According to PBEsol on rescaled r2SCAN geometries, an extra B atom in amorphous Al60Ti40 (in one cell, at the most stable site, with nearby atoms Al 2.19, Al 2.23, Ti 2.31, Ti 2.32, Al 2.37, Ti 2.38, Ti 2.60 Å away, without zero-point energy) (remark: not checked against measurements; a learned potential made the glass) has a solution energy at the most stable site (per atom, from α-rhombohedral B) of -0.92 eV. According to rev-vdW-DF2, an ordered monolayer of the amine C12H27N (R-NH2 → RNH2*, R = dodecyl) on pristine RuAl(110) (molecular coverage 3.99 nm⁻², 1 per periodic cell) (remark: not checked against measurements; r2SCAN+rVV10's magnetism here may be an artefact) has a reaction energy per molecule (from the uncoated surface and the gas, negative if favourable) of -1.98 eV, a reaction energy per area (from the uncoated surface and the gas, negative if favourable) of -7.9 eV/nm² and a work function of the uncoated surface of 4.97 eV. At the r2SCAN meta-GGA level, InGaZnO4 (R3m) with La on 6.25% of the Zn sites (7.7×10²⁰ cm⁻³) (crystal with Ga and Zn in separate layers, periodic array of neutral dopants, at the undoped r2SCAN lattice, no spin-orbit coupling) (remark: not checked against measurements) shows a dopant scattering potential for electrons (rms matrix element times cell volume, between states 0.60 Å⁻¹ apart and 1.09 eV from the band edge) of 13 eV Å³. According to RPBE ΔSCF on r2SCAN+rVV10 geometries, a Cl atom (bonded to Hf, and to Pt of the surface; one of 3 alike) of intact adsorbed HfCl4 on bare Pt(111) (coverage 0.94 per nm²) (remark: not checked against measurements) has a core-level Cl 2p3/2 binding-energy shift (relative to Cl bonded to Hf in gaseous HfCl4, after adding the adsorbate-free surface's work function) of -2.42 eV. At the PBEsol + non-self-consistent spin-orbit coupling on rescaled r2SCAN geometries level, a free-standing 1.17 nm thick (101) film of Ta2Si (space group I4/mcm) (18 atomic layers, both faces Ta-terminated and cut 0.34 Å above the next Si layer, 300 K, current along [1-1-1]) (remark: not checked against measurements) shows a ballistic conductance per width (Fermi level shifted by -0.2 eV) of 3.85 G₀/nm, a ballistic conductance per width (Fermi level shifted by -0.1 eV) of 3.29 G₀/nm, a ballistic conductance per width (Fermi level shifted by +0.1 eV) of 3.81 G₀/nm and a ballistic conductance per width (Fermi level shifted by +0.2 eV) of 3.88 G₀/nm. At the r2SCAN+rVV10 level, a surface Ge atom (bonded to 2 Ge and Si, and to C of the adsorbate; 0.4 Å below the adsorbate-free surface's top heavy atom) beside reacted InMe3 (split into CH3In (on Ge and Si), CH3 (on Ge) and CH3 (on Si)) on Si0.5Ge0.5(100)-p(2×2) (clean, asymmetric-dimer model) (θ = 0.82 nm⁻²) (remark: one random arrangement of the alloy; other products may be lower) shows a bond length Ge-Ge of 2.46 Å, a bond length Ge-Si of 2.46 Å and a bond length Ge-C (to the adsorbate) of 1.97 Å. According to DD-r2SCAN + one-dimensional multiphonon theory with HSE06 coupling, the vacancy–silicon complex (V_Ga–Si_As) in gallium monoarsenide (μ_tot(q = -1) = 1 μB, μ_tot(q = -2) = 0 μB) (remark: one charge is never the lowest (negative U); from an extrapolated curve; other routes probably dominate; such values missed their lab check badly, and real capture can be far faster) has a direct multiphonon capture cross-section at 300 K (hole capture at charge -2) of 1.2e-18 cm². According to r2SCAN meta-GGA, substitutional carbon (C_O) with additional hydrogen near the a-HfO2/a-InGa3Zn2O8 heterointerface (at a depth of 0.1 Å in amorphous HfO2 from interface 1) (remark: one site in one model; includes a wider rearrangement of the stack; the passivant doesn't stay bonded at the defect; not checked against measurements) has a binding energy (positive if bound) relative to a free H atom (Fermi level at the VBM of amorphous InGa3Zn2O8) of 4.11 eV, a binding energy (positive if bound) relative to a free H atom (Fermi level at mid-gap of amorphous InGa3Zn2O8) of 3.25 eV and a binding energy (positive if bound) relative to a free H atom (Fermi level at the CBM of amorphous InGa3Zn2O8) of 2.40 eV.